First-principles data

Within HSE06-D3(BJ)//r2SCAN+rVV10, the reaction In(CH3)3(g) + NH2* → NH(In(CH3)2)* + CH4(g) (exchange with a surface group; the two bonds swap partners) at a surface In atom on otherwise H-covered InN(0001) (H on three top atoms in four, a neighbouring In bears H, 1.30 nm² cell) (remark: not checked against measurements; a lower path may exist; the surface rearranged as it relaxed) is found to have an activation energy from the adsorbed state of 1.23 eV, a ΔE‡ measured from the infinitely separated reactants of 0.50 eV, an energy barrier of the reverse surface reaction, from adsorbed products of 2.17 eV and an overall energy barrier including desorption (largest rise from any state to a later one) of 1.23 eV.
Ru_i in m-hafnium oxide (chemical potentials referenced to the elemental phases) was studied in r2SCAN with HSE06 band edges (remark: a lower state may be missing; not checked against measurements), where its formation energy for E_F in the middle of the band gap equals 4.31 eV and its favored charge state for the Fermi level at the gap center equals 1 e.
Within CCSD(T)//ωB97X-D3(BJ), the dissociative attachment process e + SnH2(OH2) → H⁻ + SnH(OH2) in the gas phase (remark: not checked against measurements) is found to have a minimum energy thermochemically required for the reaction at 0 K of 2.02 eV.
Within r2SCAN ΔSCF on r2SCAN+rVV10 geometries, an O atom (bonded to C, and to 2 Mo of the surface) of intact adsorbed EtCOOH on Mo(110)-(2×1) with 0.5 ML of O in threefold hollow sites (0.89 nm⁻² coverage) (remark: not checked against measurements) is found to have a core-level O 1s binding-energy shift (relative to O bonded to C in gaseous EtCOOH, after adding the adsorbate-free surface's work function) of -0.06 eV, an initial-state part of the O 1s shift (relative to O bonded to C in gaseous EtCOOH, after adding the adsorbate-free surface's work function) of 3.08 eV and a final-state (screening) part of the O 1s shift (relative to O bonded to C in gaseous EtCOOH, after adding the adsorbate-free surface's work function) of -3.14 eV.
Within HSE06 ΔSCF on r2SCAN+rVV10 geometries, an O atom (in a molecule with no bond to the surface; bonded to Ru; one of 4 alike) of intact adsorbed RuO4 on amorphous Al2O3 with 7.2 OH groups/nm² (0.90 nm⁻² coverage) (remark: not checked against measurements; one small patch, and a learned potential made the glass; the surface is metastable, as it has a lower form; less sure, as electrons probably drifted into a level that the hole pulls down; a charge-transfer final state, so the main line may lie higher) is found to have an O 1s binding energy shift relative to O bonded to Ru in gas-phase RuO4 of -2.38 eV.
The reaction B-N + NH3 → B-NH2 + H-N of one molecule with one B-N bond in threefold-coordinated (sp²) amorphous BN (with the unreacted molecule adjacent to a single typical 1.5 Å bond, target B 3-fold coordinated by N, leaving N 3-fold by B at 114° and 115° to the bond) was studied in r2SCAN+rVV10 (remark: the glass is a bond-switching model; other bonds change too), where its Bader charge on the attacked B atom equals 2.26 e, its q_Bader(leaving N) equals -2.27 e, its Bader charge of the nitrogen from the molecule equals -1.33 e and its Bader charge of the transferred hydrogen equals 0.48 e.
An O atom (bonded to 4 In; 2.72 Å from the defect) at an O vacancy holding one H (charge +1; as H on metal; the missing O was bonded to 3 In and 1 Ga; nearest metals In at 2.2 Å, In at 2.3 Å, Zn at 2.8 Å, In at 2.8 Å and Ga at 3.3 Å) in a-In–Ga–Zn–O with cation ratio In:Ga:Zn = 4:1:1 was studied in LAK on r2SCAN geometries (remark: such values missed their lab check; a learned potential made the glass), where its ¹⁷O quadrupolar coupling constant C_Q equals 1.99 MHz.
Within rev-vdW-DF2//r2SCAN+rVV10, adsorbed SiF4 on β-Si3N4(0001) with surface densities of 6.0 nm⁻² OH and 6.0 nm⁻² NH (molecularly adsorbed at 0.67 per nm²) (remark: not checked against measurements; the surface is metastable, as it has a lower form) is found to have a ΔE_ads (negative means binding) of -0.26 eV.